DFT results

| Formula | Symmetry | System | Theory | Result |
|---|---|---|---|---|
| Ta₂Li | P2₁/m, #11 | - | HSE06 | min. optical phonon freq. at Γ (imag. as negative) 56.32 cm-1 |
| La₂Pd₂GeAs | P6̄m2, #187 | at 2 GPa | PET-OMAD-S (machine-learned potential) | min. optical phonon freq. at Γ (imag. as negative) -49.61 cm-1 |
| WMnRuAl | F4̄3m, #216 | - | LDA | min. optical phonon freq. at Γ (imag. as negative) 165.9 cm-1 |
| GaTaO4 | F-43m | on the lattice of GaVO4 | r²SCAN | min. optical phonon freq. at Γ (imag. as negative) -217.5 cm-1; mean electronic dielectric constant ε∞ 2.243; static refractive index n(0) averaged over directions 1.498; refractive index difference ne − no 0.000 |